First-principles data

| Crystal | Space group | System | Functional | Remark | Electron effective mass [m_e] | measured |
|---|---|---|---|---|---|---|
| 21R-CSi | - | biaxially strained by +0.8% in the (10$\bar{1}$0) plane | WC | - | 0.46 | unstrained CSi (phase not stated): electron mass 0.6 m_e (mean value) |
| ordered ZnS$_{0.6}$Se$_{0.4}$ | I$\bar{4}$m2, No. 119 | - | DFT-r2SCAN | - | 0.16 | - |
| LaLuNb2O8 | I-4 | - | AM05 | doubtful | 2.25 | - |
| Mg5CdO6 | C2/m | +1.5% biaxial strain in the (001) plane, other dimensions held | DFT-PBE | - | 0.31 | - |
| CaO$_{4}$Zn$_{3}$ | I$\bar{4}$2m, No. 121 | - | GLLB-SC | - | 0.34 | - |
| ordered In$_{0.5}$Al$_{0.5}$P | P3m1, No. 156 | [1$\bar{1}$00] axis strained uniaxially by +3% | DFT-PBEsol | - | 0.39 | - |
| HfSi2GeO8 | Cm | - | DFT-PBE | - | 0.53 | - |
| KLiO$_{6}$Ta$_{2}$ | Pmm2, No. 25 | [010] axis strained uniaxially by -0.8% | DFT-PBE | - | 0.48 | - |
| SnSi5C6 | R3 | +1.6% biaxial strain in the (0001) plane | DFT-PBE | - | 0.35 | - |
| FeNaO$_{6}$Y$_{2}$ | R$\bar{3}$, No. 148 | [0001] axis strained uniaxially by +3% | DFT-r2SCAN | - | 2.01 | - |
| ZrI4 | P-43m | +2% biaxial strain in the (001) plane | rev-vdW-DF2 | doubtful | 1.88 | - |
| Al$_{2}$As$_{6}$Ga$_{3}$In | P3m1, No. 156 | biaxially strained by +0.5% in the (11$\bar{2}$0) plane | DFT-r2SCAN | - | 0.08 | - |
| Hf$_{3}$O$_{8}$Sn | P$\bar{4}$m2, No. 115 | under 6 GPa | DFT-PBEsol | - | 0.44 | - |
| In$_{4}$N$_{5}$Y | R$\bar{3}$m, No. 166 | - | DFT-PBE | doubtful: the gap is so narrow that the bands may be inverted | 0.07 | - |
| Cd$_{2}$GaInO$_{8}$Sc$_{2}$ | C2/m, No. 12 | biaxially strained by -1% in the (010) plane | SCAN | - | 0.27 | - |
| cubic CaO$_{3}$Zr | - | under 1.5 GPa | DFT-r2SCAN | - | 0.52 | - |
| KNb$_{2}$O$_{6}$Rb | P4/mmm, No. 123 | [001] axis strained uniaxially by +1.6% | DFT-PBEsol | - | 0.38 | - |
| LaYAl2O6 | R32 | -1.5% biaxial strain in the (0001) plane, other dimensions held | DFT (LDA) | - | 1.19 | - |
| In2BP2As | Imm2 | - | SCAN | - | 0.31 | - |
| RbLiMgF4 | P4/mmm | - | DFT (LDA) | - | 0.56 | - |
| tetragonal O$_{4}$SrW | - | [001] axis strained uniaxially by +1.2% | mBJ | doubtful | 4.31 | - |
| Cu2InAlO4 | P-3m1 | - | RPBE | - | 0.47 | - |
| HfO$_{6}$Pb$_{2}$Ti | R3m, No. 160 | biaxially strained by +0.5% in the (11$\bar{2}$0) plane | DFT-PBEsol | - | 1.09 | - |
| Sb$_{2}$SeTe$_{2}$ | - | two-dimensional crystal, uniaxially strained by +2% along a shortest lattice vector | DFT-PBE | - | 0.10 | - |